## hexagonal Mg2ZnBN3 [P63/mmc, No. 194], (0001) biaxial strain, ε = -1.5%
DFT-LDA results
electron effective mass m*: 0.25 m_e